Crystal	Symmetry	Theory	Remark	low-field ordinary Hall constant at 295 K (positive if hole-like) [×10⁻¹⁰ m³/C]	μ_Hall (T = 295 K, e-ph scattering only) [cm2/V·s]
rock-salt NbC	Fm-3m	r2SCAN + Boltzmann transport with electron-phonon scattering	this method missed its lab check on Hall coefficients for a constant mean free path	-0.602	2.5